DFT results

Na2NiH4 (space group I4/mmm)
functional: rMS-RPBEl
density of states within about 0.4 eV of the Fermi level: 0.155 states/eV per atom

NiO (space group No. 225)
functional: DFT-r2SCAN
remark: not the ground state
density of states within about 0.4 eV of the Fermi level: 0.021 states/eV per atom
largest spin moment on one atom: 1.694 μB
measured: ordered moment = 1.8 μB (for Ni, antiferromagnetic)

Mo4GaGeC2 (space group P-6m2), Sb substituting for Ge, 1 in 4
functional: r2SCAN+SOC
density of states within about 0.4 eV of the Fermi level: 0.560 states/eV per atom

Pt2S2SeTe (space group No. 156), Sb-on-Te substitution (site 2 of 2), 1 out of 6
functional: rVV10
substitution energy: -0.05 eV

LaBa3O4(010) surface (space group No. 12), film 5.7 angstroms in thickness
functional: DFT-PBEsol
surface energy: 0.89 J/m²

AlCo3(110) surface (space group No. 225), film 5.9 angstroms in thickness
functional: MACE-MPA-0 (machine-learned potential)
surface energy: 2.02 J/m²

Rh3Mn2Mg(110) surface (space group No. 123), film 8.5 angstroms in thickness
functional: DFT-r2SCAN
density of states within about 0.2 eV of the Fermi level: 0.945 states/eV per atom
spin polarisation near the Fermi level: 36.48 %
largest spin moment on one atom: 4.152 μB

Ca2In8Sn (space group Cmmm), Hf substituting for Ca, 1 in 6
functional: DFT-r2SCAN
substitution energy: 1.24 eV

Ga2Zn2MgBa(11-20) surface (space group No. 164), film 6.6 angstroms in thickness
functional: DFT-HSE06
remark: doubtful: it includes the strain energy of another functional's geometry
surface energy: 0.72 J/m²

CuAu-type IrNb, Li-on-Ir substitution, 1 out of 16
functional: optB88-vdW
remark: doubtful: it includes the strain energy of another functional's geometry
substitution energy: 1.65 eV

ScYN2(110) surface (space group No. 141), film 16.6 angstroms in thickness
functional: DFT (LDA)
calculated band gap: 0.38 eV

K2CN2 (space group C2/m), (100) surface, 5.4 Å film
functional: DFT-HSE06
electron affinity: 0.50 eV

TiSn2S4Te2 (space group Cm)
functional: rVV10
volume: 26.4 Å³ per atom

Al3Zr12Sc (space group No. 123), neutral Zr vacancy (site 5 of 5), relative to the pure elements, supercell of 32 atoms
functional: PET-OMat-S (machine-learned potential)
formation energy: 2.20 eV

CrAs2(010) surface (space group No. 36), film 11.3 angstroms in thickness
functional: DFT-HSE06
work function: 5.32 eV

CaSrNI(11-20) surface (space group No. 166), film 3.9 angstroms in thickness
functional: DFT-r2SCAN
electron affinity: 1.60 eV